Simulation summary

Hf3Ru2Pd in P4/mmm | DFT-r2SCAN | density of states within about 0.2 eV of the Fermi energy: 0.565 states/eV per atom | direction-averaged ωp: 4.692 eV | basal-plane Drude plasma energy ħω_p: 4.394 eV | c-axis Drude plasma frequency: 5.238 eV | (ρλ)_avg over directions: 11.62 10⁻¹⁶ Ω m² | (ρλ)_ab: 13.03 10⁻¹⁶ Ω m²
BaAg2Al in R-3m | DFT-r2SCAN | density of states within about 0.2 eV of the Fermi energy: 0.521 states/eV per atom | avg. Fermi velocity vF: 6.015 10⁵ m/s | direction-averaged ωp: 5.146 eV | basal-plane Drude plasma energy ħω_p: 6.139 eV | c-axis Drude plasma frequency: 2.018 eV | (ρλ)_avg over directions: 15.63 10⁻¹⁶ Ω m²
Al2SiO in I-42d | TASK | density of states within about 0.2 eV of the Fermi energy: 0.045 states/eV per atom
Ti2VGe6 in C222 | r2SCAN-L | density of states within about 0.2 eV of the Fermi energy: 0.409 states/eV per atom
CsCl-type RuSi in Pm-3m | TASK | density of states within about 0.2 eV of the Fermi energy: 0.081 states/eV per atom
Ba2MgInZn2Ga4 in C222, -1.5% equibiaxial strain in (001) | DFT-r2SCAN (remark: doubtful) | density of states within about 0.2 eV of the Fermi energy: 0.402 states/eV per atom
Ti2TaAl3 in Pmmm | r2SCAN-L | density of states within about 0.2 eV of the Fermi energy: 0.612 states/eV per atom
W3Si4 in I4/mmm | WC | density of states within about 0.2 eV of the Fermi energy: 0.172 states/eV per atom
CdBePH in P3m1 | DFT-HSE06 | density of states within about 0.2 eV of the Fermi energy: 0.107 states/eV per atom
Cd2OTe in I-42d, +3% biaxial strain in the (001) plane, other dimensions held | DFT-PBEsol | density of states within about 0.2 eV of the Fermi energy: 0.161 states/eV per atom | energy relative to the unstrained structure: 16.54 meV per atom | ⟨σ∥⟩ (tension positive): 3.561 GPa
Ti2V3C4 in C2/m, at 4 GPa | r2SCAN+D3(BJ) | density of states within about 0.2 eV of the Fermi energy: 0.398 states/eV per atom
HfMoSi in Ima2 | DFT-PBEsol | density of states within about 0.2 eV of the Fermi energy: 0.559 states/eV per atom | isotropic shear modulus μ (Hill approximation): 109.4 GPa | Hill-averaged Young's modulus: 276.3 GPa | direction-averaged ωp: 2.293 eV | (ρλ)_avg over directions: 29.32 10⁻¹⁶ Ω m² | Poisson's ratio νH in the Hill approximation: 0.263
NiAg4Sn in C2/m, lattice parameters set to PdAg4Sn values | r2SCAN+rVV10 | density of states within about 0.2 eV of the Fermi energy: 0.421 states/eV per atom
MnZnSe2 in R-3m | AM05 (remark: not the ground state) | density of states within about 0.2 eV of the Fermi energy: 0.400 states/eV per atom | avg. Fermi velocity vF: 3.348 10⁵ m/s | near-EF spin polarization: 4.54 % | largest local spin magnetic moment μ_spin: 4.171 μB
FeB in P-6m2, +1.5% equibiaxial strain in (11-20) | WC | density of states within about 0.2 eV of the Fermi energy: 0.458 states/eV per atom | avg. Fermi velocity vF: 3.511 10⁵ m/s
2H-VS2 in P63/mmc | r2SCAN+rVV10 | density of states within about 0.2 eV of the Fermi energy: 0.164 states/eV per atom | near-EF spin polarization: -54.09 % | largest local spin magnetic moment μ_spin: 1.005 μB
CaRh3InGe in P-6m2 | DFT-r2SCAN | density of states within about 0.2 eV of the Fermi energy: 0.520 states/eV per atom | direction-averaged ωp: 5.280 eV | basal-plane Drude plasma energy ħω_p: 2.816 eV | c-axis Drude plasma frequency: 8.232 eV | (ρλ)_avg over directions: 12.34 10⁻¹⁶ Ω m² | (ρλ)_ab: 31.65 10⁻¹⁶ Ω m²
PtPd2Al in P4/mmm | DFT-r2SCAN | density of states within about 0.2 eV of the Fermi energy: 0.748 states/eV per atom | avg. Fermi velocity vF: 3.864 10⁵ m/s
CaRh3SnGe in P-6m2 | mBEEF (remark: doubtful) | density of states within about 0.2 eV of the Fermi energy: 0.320 states/eV per atom
In8SnPb in C2/m, -2.4% biaxial strain in the (010) plane | DFT-PBEsol | density of states within about 0.2 eV of the Fermi energy: 0.459 states/eV per atom | ⟨σ∥⟩ (tension positive): -0.476 GPa
NbAg5 in P4/mmm | DFT-HSE06 | density of states within about 0.2 eV of the Fermi energy: 0.455 states/eV per atom | C11: 179.7 GPa | C12: 62.11 GPa | C13: 84.65 GPa | C33: 133.4 GPa | C44: 42.95 GPa
ZrVSn in P4/nmm, lattice parameters set to ZrTiSn values | DFT-PBEsol | density of states within about 0.2 eV of the Fermi energy: 0.615 states/eV per atom | direction-averaged ωp: 3.065 eV | basal-plane Drude plasma energy ħω_p: 3.446 eV | c-axis Drude plasma frequency: 2.104 eV | (ρλ)_avg over directions: 19.33 10⁻¹⁶ Ω m² | (ρλ)_ab: 15.56 10⁻¹⁶ Ω m²
Ti4CAs2N in P-3m1 | mBEEF | density of states within about 0.2 eV of the Fermi energy: 0.476 states/eV per atom
TiVSi in P4/nmm, +1% uniaxial strain along [100] | DFT-PBEsol | density of states within about 0.2 eV of the Fermi energy: 0.516 states/eV per atom | energy relative to the unstrained structure: -0.136 meV per atom | applied uniaxial stress (σ > 0 for tension): -0.319 GPa